When one Pd adatom on pseudomorphic 2 ML Pd/Ru(0001) is calculated with transition-state theory on r²SCAN+rVV10 (remark: not checked against measurements; the added element's arrangement is assumed; only a scale, as the barrier is under 3 kT), the rate per path of hopping in the easiest direction (250 °C) is 1.5e+11 s⁻¹ and the rate per path of hopping in the easiest direction (400 °C) is 2.5e+11 s⁻¹.
We ran transition-state theory on RPBE with r²SCAN+rVV10's prefactor on a single Cu adatom on Cu(110) with the in-plane lattice expanded by 1.5% in both directions (remark: not checked against measurements) and found that its rate per path of hopping in the easiest direction (25 °C) is 1.2e+08 s⁻¹, its rate per path of hopping in the easiest direction (100 °C) is 8.6e+08 s⁻¹, its rate per path of hopping in the easiest direction (250 °C) is 8.3e+09 s⁻¹ and its rate per path of hopping in the easiest direction (400 °C) is 2.9e+10 s⁻¹.